a shorted capacitor of polar (Pca21) Hf0.5Zr0.5O2 (111) between Pt(111) electrodes, 6 cation planes thick, ordered alloy, fcc Pt strained to fit the film, abrupt single-domain model, polarization counted from cubic fluorite, with 1 O added for each outermost cation at its top interface, polarized toward the top interface; PBEsol with a finer k-mesh on r2SCAN+rVV10 geometries (remark: the same calculation in HSE06 missed its lab check; an electrode reconstructed); electron barrier (interface that the polarization points away from) 2.30 eV; electron barrier (interface that the polarization points toward) 2.95 eV; hole barrier (interface that the polarization points away from) 1.75 eV; hole barrier (interface that the polarization points toward) 1.10 eV
polar Pca2_1 Hf0.5Zr0.5O2(001) slab between the Ti faces of two TiN(111) electrodes shorted together, 8 cation planes thick, ordered alloy, rock-salt TiN strained to fit the film, abrupt single-domain model, polarization counted from cubic fluorite, with 1/2 F added for each outermost cation at its top interface, polarized away from the top interface; PBEsol on r2SCAN+rVV10 geometries (remark: the same calculation in HSE06 missed its lab check); electron barrier (interface that the polarization points away from) 0.56 eV; electron barrier (interface that the polarization points toward) 0.32 eV
orthorhombic (Pca2_1) Hf0.5Zr0.5O2(001) ferroelectric capacitor with W(110) electrodes at zero bias, 8 cation planes thick, ordered alloy, bcc W strained to fit the film, abrupt single-domain model, polarization counted from cubic fluorite, with Mo in place of all the outermost cations and 1 O added for each outermost cation at its top interface, polarized toward the top interface; TASK on r2SCAN+rVV10 geometries (remark: the same calculation in HSE06 missed its lab check); electron barrier (interface that the polarization points away from) 1.91 eV; electron barrier (interface that the polarization points toward) 2.66 eV; hole barrier (interface that the polarization points away from) 3.45 eV; hole barrier (interface that the polarization points toward) 2.70 eV
orthorhombic (Pca2_1) Hf0.5Zr0.5O2(001) ferroelectric capacitor with Mo(110) electrodes at zero bias, 8 cation planes thick, ordered alloy, bcc Mo strained to fit the film, abrupt single-domain model, polarization counted from cubic fluorite, with V in place of all the outermost cations and 1/2 O added for each outermost cation at its top interface, polarized toward the top interface; LDA on r2SCAN+rVV10 geometries (remark: the same calculation in HSE06 missed its lab check; sensitive to spin); electron barrier (interface that the polarization points away from) 1.37 eV; electron barrier (interface that the polarization points toward) 1.97 eV; hole barrier (interface that the polarization points away from) 2.64 eV; hole barrier (interface that the polarization points toward) 2.03 eV
shorted parallel-plate capacitor made of (0001)-oriented WZ Ga0.67Sc0.33N and (111)-oriented, nitrogen-terminated HfN electrodes, 8 cation planes thick, ordered alloy with zigzag chains of the rarer cation, rock-salt HfN strained to fit the film, abrupt single-domain model; HSE06 band edges on the r2SCAN+rVV10 line-up (remark: this method missed its lab check; an electrode reconstructed); electron barrier (interface that the polarization points away from) 3.14 eV; electron barrier (interface that the polarization points toward) 1.56 eV; hole barrier (interface that the polarization points away from) 1.10 eV; hole barrier (interface that the polarization points toward) 2.68 eV
shorted Zn0.67Mg0.33O thin-film capacitor (wurtzite structure, (0001) orientation) with TiB2(0001) electrodes terminated by titanium, 8 cation planes thick, ordered alloy with zigzag chains of the rarer cation, AlB2-type TiB2 strained to fit the film, single domain; RPBE on r2SCAN+rVV10 geometries (remark: the same calculation in HSE06 missed its lab check; the electrode is strained by up to 7.3%; an interface reacted; carriers spilled into the film in r2SCAN+rVV10, so barriers and fields reflect a pinned band edge, not the interface); electron barrier (interface that the polarization points away from) -1.18 eV; electron barrier (interface that the polarization points toward) 0.33 eV; hole barrier (interface that the polarization points away from) 2.98 eV; hole barrier (interface that the polarization points toward) 1.47 eV
short-circuited metal-ferroelectric-metal stack of orthorhombic Pca2_1 Hf0.5Zr0.5O2(001) with SrO-terminated SrVO3(001) on both sides, 8 cation planes thick, ordered alloy, cubic perovskite SrVO3 strained to fit the film, abrupt single-domain model, polarization counted from cubic fluorite; HSE06 band edges on the r2SCAN+rVV10 line-up (remark: this method missed its lab check; the electrode is strained by up to 6.8%; sensitive to spin); electron barrier (interface that the polarization points away from) 1.96 eV; electron barrier (interface that the polarization points toward) 2.69 eV; hole barrier (interface that the polarization points away from) 3.81 eV; hole barrier (interface that the polarization points toward) 3.08 eV
short-circuited metal-insulator-metal stack (metal: Pt(111), insulator: wurtzite AlN(0001)), 8 cation planes thick, fcc Pt strained to fit the film, abrupt single-domain model, with 1/3 N removed for each outermost cation at its top interface, polarized toward the top interface; PBEsol with a finer k-mesh on r2SCAN+rVV10 geometries (remark: the same calculation in HSE06 missed its lab check; an electrode reconstructed); electron barrier (interface that the polarization points away from) 2.92 eV; electron barrier (interface that the polarization points toward) 1.10 eV; hole barrier (interface that the polarization points away from) 1.24 eV; hole barrier (interface that the polarization points toward) 3.06 eV
polar Pca2_1 Hf0.5Zr0.5O2(001) slab between the N faces of two HfN(111) electrodes shorted together, 8 cation planes thick, ordered alloy, rock-salt HfN strained to fit the film, abrupt single-domain model, polarization counted from cubic fluorite; LDA on r2SCAN+rVV10 geometries (remark: the same calculation in HSE06 missed its lab check; the electrode is strained by up to 5.3%; an electrode reconstructed; sensitive to spin); electron barrier (interface that the polarization points away from) 1.08 eV; electron barrier (interface that the polarization points toward) 0.48 eV; hole barrier (interface that the polarization points away from) 2.87 eV; hole barrier (interface that the polarization points toward) 3.47 eV
polar Pca2_1 ZrO2(001) slab between the N faces of two VN(111) electrodes shorted together, 8 cation planes thick, rock-salt VN strained to fit the film, abrupt single-domain model, polarization counted from cubic fluorite; PBEsol with a finer k-mesh on r2SCAN+rVV10 geometries (remark: the same calculation in HSE06 missed its lab check; the electrode is strained by up to 5.0%; an electrode reconstructed); electron barrier (interface that the polarization points toward) 2.48 eV; hole barrier (interface that the polarization points toward) 1.40 eV
short-circuited Ru(0001)/HfO2(100)/Ru(0001) capacitor with a tetragonal (P42/nmc) film, 8 cation planes thick, clamped to the polar phase's lattice, pseudocubic indices, fourfold axis in the plane along the polar phase's long axis, hcp Ru strained to fit the film, abrupt single-domain model; TASK on r2SCAN+rVV10 geometries (remark: the same calculation in HSE06 missed its lab check; the electrode is strained by up to 6.4%; the film's middle turned polar); electron barrier (mean of both interfaces) 2.80 eV; hole barrier (mean of both interfaces) 3.00 eV
short-circuited metal-insulator-metal stack (metal: Cr(111), insulator: wurtzite AlN(0001)), 8 cation planes thick, bcc Cr strained to fit the film, abrupt single-domain model; LDA on r2SCAN+rVV10 geometries (remark: the same calculation in HSE06 missed its lab check; an electrode reconstructed); electron barrier (interface that the polarization points away from) 1.89 eV; electron barrier (interface that the polarization points toward) 2.26 eV; hole barrier (interface that the polarization points away from) 2.44 eV; hole barrier (interface that the polarization points toward) 2.07 eV